DFT results

Crystal, Case, Theory, Remark, Result
Ni at the coincidence interface of Ru(0001) with O-terminated α-quartz SiO2(0001), "one solute atom per 0.82 nm², matched at 13:4 surface cells, rotated by 13.9°, SiO2 strained by -0.9% and -0.9%", r2SCAN meta-GGA, "not checked against measurements; an idealized interface, with no sites tried inside the SiO2", "segregation energy at the most stable site, relative to a substitutional site in bulk Ru (negative = favorable segregation) -0.81 eV"
Nb impurity in the Σ7 (0001) twist GB of hcp Ru, "solute on the Ru site 1.1 Å away from the interface plane, boundary area of 1.33 nm² per solute atom", r2SCAN meta-GGA, this method missed its lab check, energy of the segregated solute minus that of the solute on a substitutional site in bulk Ru -0.30 eV
Al-segregated Ru(0001)/TiN(001) coincidence interface, "solute occupying the most open Ru site, one per 1.01 nm², surface cells matched 16:11, rotated by 4.3°, TiN strained 3.1% and -0.2%", r2SCAN meta-GGA, "not checked against measurements; an idealized interface, with no sites tried inside the TiN", energy of the segregated solute minus that of the solute on a substitutional site in bulk Ru -0.48 eV
Cr at the Ru(0001)/β-Si3N4(0001) coincidence interface, "1 solute per 1.58 nm², 25:3 surface unit cell match, twist angle 30°, Si3N4 strain 2.6% and 2.6%", r2SCAN meta-GGA, "not checked against measurements; an idealized interface, with no sites tried inside the Si3N4", "segregation energy at the most stable site, relative to a substitutional site in bulk Ru (negative = favorable segregation) -0.62 eV"
Nb at the coincidence-site-lattice interface Ru(0001)/bcc Ta(110), "1 solute per 0.76 nm², 6:5 surface unit cell match, twist angle 19.5°, Ta strain 0.2% and -1.8%", r2SCAN meta-GGA, "not checked against measurements; an idealized interface, with no sites tried inside the Ta", "segregation energy at the most stable site, relative to a substitutional site in bulk Ru (negative = favorable segregation) -0.18 eV"
"interfacial Mn at coincident Ru(0001)/TaN(0001) (WC type, N-terminated)", "1 solute per 1.01 nm², 16:13 surface unit cell match, twist angle 13.9°, TaN strain 2.2% and 2.2%", r2SCAN meta-GGA, "not checked against measurements; an idealized interface, with no sites tried inside the TaN", "segregation energy at the most stable site, relative to a substitutional site in bulk Ru (negative = favorable segregation) -1.10 eV"